First-principles data

| Crystal | Space group | Method | V/N [A^3/atom] |
|---|---|---|---|
| O8TiV3 | #10 | GGA-PBE | 10.2 |